We ran DFT (LDA) on PbTiO3 (I4/mcm) and found that its formation energy is -2.68 eV/atom. When PbTiO3 (macedonite, P4mm) is measured, the formation enthalpy is -1198.7 kJ/mol (298.15 K).

We ran MS2 on RuSrO3 (I4/mcm) (remark: doubtful: it includes the strain energy of another functional's geometry) and found that its formation energy is -1.98 eV/atom.

When In3Ga4AlAs8 (Pm) is calculated with PET-OMat-S (machine-learned potential), the formation energy is -0.30 eV/atom.

When Al4YN5 (R-3m) is calculated with PET-MAD-S 1.6 (machine-learned potential), the formation energy is -1.40 eV/atom.